First-principles data

1. La/Nb co-doped tetragonal HfO2 (P42/nmc) with 6.25% La and 6.25% Nb on the cation sites, zero external stress, random alloy modelled by one Hf28La2Nb2O64 SQS: r²SCAN+rVV10 (remark: not checked against measurements; the tetragonal cell is distorted, and is tetragonal only on average) bulk modulus (Voigt–Reuss–Hill average) 201 GPa, GH 53 GPa
2. polar orthorhombic (Pca21) Hf0.5Zr0.5O2 with Al on 3.12% of the cation sites, Sc on 3.12% of the cation sites and compensating vacancies on 1.56% of the O sites, stress-free, one quasi-random Hf15Zr15AlScO63 cell: HSE06 (remark: not checked against measurements) bulk modulus (Voigt–Reuss–Hill average) 197 GPa, GH 101 GPa
3. Tb-doped, O-deficient tetragonal Hf0.5Zr0.5O2 (P42/nmc) with Tb on 12.5% of cation sites and compensating vacancies on 3.12% of O sites, zero external stress, random alloy modelled by one Hf14Zr14Tb4O62 SQS: r²SCAN+rVV10 (remark: not checked against measurements; the tetragonal cell is distorted, and is tetragonal only on average; nearer to cubic than to tetragonal) bulk modulus (Voigt–Reuss–Hill average) 219 GPa, GH 82 GPa
4. Lu/Ta co-doped tetragonal ZrO2 (P42/nmc) with 6.25% Lu and 6.25% Ta on the cation sites, zero external stress, random alloy modelled by one Zr28Lu2Ta2O64 SQS: r²SCAN+rVV10 (remark: not checked against measurements) bulk modulus (Voigt–Reuss–Hill average) 186 GPa, GH 67 GPa
5. ZrO2 (polar orthorhombic, No. 29) doped with Ta on 6.25% of cation sites and N on 3.12% of anion sites, zero external stress, random alloy modelled by one Zr30Ta2O62N2 SQS: r²SCAN (remark: not checked against measurements) bulk modulus (Voigt–Reuss–Hill average) 204 GPa, GH 107 GPa
6. polar orthorhombic (Pca21) Hf0.5Zr0.5O2 with Gd on 6.25% of the cation sites, Ga on 6.25% of the cation sites and compensating vacancies on 3.12% of the O sites, stress-free, one quasi-random Hf14Zr14Gd2Ga2O62 cell: PBEsol (remark: not checked against measurements) bulk modulus (Voigt–Reuss–Hill average) 203 GPa, GH 89 GPa
7. polar orthorhombic (Pca21) HfO2 with Sb on 18.8% of the cation sites and compensating vacancies on 4.69% of the O sites, stress-free, one quasi-random Hf26Sb6O61 cell: HSE06 (remark: not checked against measurements) bulk modulus (Voigt–Reuss–Hill average) 146 GPa, GH 80 GPa
8. polar orthorhombic (Pca21) ZrO2 with La on 6.25% of the cation sites and compensating vacancies on 1.56% of the O sites, with the dopants filling adjacent cation planes in turn, normal to the polar phase's c axis, stress-free, Zr30La2O63 cell: r²SCAN+rVV10 (remark: not checked against measurements) bulk modulus (Voigt–Reuss–Hill average) 188 GPa, GH 97 GPa
9. Al/Ta co-doped tetragonal ZrO2 (P42/nmc) with 3.12% Al and 3.12% Ta on the cation sites, zero external stress, random alloy modelled by one Zr30AlTaO64 SQS: r²SCAN+rVV10 (remark: not checked against measurements) bulk modulus (Voigt–Reuss–Hill average) 186 GPa, GH 60 GPa
10. Hf0.25Zr0.75O2:Ge (Pca2₁, Ge on 6.25% of cation sites), zero external stress, random alloy modelled by one Zr23Hf7Ge2O64 SQS: r²SCAN+rVV10 (remark: not checked against measurements) bulk modulus (Voigt–Reuss–Hill average) 195 GPa, GH 96 GPa
11. manganese-doped ZrO2 in the polar Pca2_1 phase, Mn on 9.38% of cation sites with compensating V_O on 4.69% of O sites, zero external stress, random alloy modelled by one Zr29Mn3O61 SQS: r²SCAN+rVV10 (remark: not checked against measurements; a more distorted form of the stress-free polar phase is lower) bulk modulus (Voigt–Reuss–Hill average) 186 GPa, GH 84 GPa
12. Al-doped, O-deficient Pca2_1 HfO2 with Al on 6.25% of cation sites and O vacancies on 1.56% (charge-compensating) plus 1.56% (uncompensated) of the O sites, zero external stress, random alloy modelled by one Hf30Al2O62 SQS: PBEsol (remark: not checked against measurements) bulk modulus (Voigt–Reuss–Hill average) 203 GPa, GH 96 GPa
13. polar orthorhombic (Pca21) ZrO2 with Y on 12.5% of the cation sites and compensating vacancies on 3.12% of the O sites, with the dopants filling adjacent cation planes in turn, normal to the polar phase's b axis, stress-free, Zr28Y4O62 cell: PBEsol (remark: not checked against measurements; the polar phase is strongly distorted) bulk modulus (Voigt–Reuss–Hill average) 197 GPa, GH 83 GPa
14. HfO2 (polar orthorhombic, No. 29) doped with Sc on 3.12% of cation sites and F on 1.56% of anion sites, zero external stress, random alloy modelled by one Hf31ScO63F SQS: r²SCAN (remark: not checked against measurements) bulk modulus (Voigt–Reuss–Hill average) 220 GPa, GH 117 GPa
15. m-HfO2 (space group P21/c) with substitutional Gd at 3.12% of cation sites and F at 1.56% of anion sites, zero external stress, random alloy modelled by one Hf31GdO63F SQS: r²SCAN+rVV10 (remark: not checked against measurements) bulk modulus (Voigt–Reuss–Hill average) 188 GPa, GH 102 GPa
16. polar orthorhombic (Pca21) ZrO2 with La on 12.5% of the cation sites and Ta on 12.5% of the cation sites, zero external stress, random alloy modelled by one Zr24La4Ta4O64 SQS: LDA (remark: not checked against measurements; uncertain, as one strain is very soft) bulk modulus (Voigt–Reuss–Hill average) 190 GPa, GH 84 GPa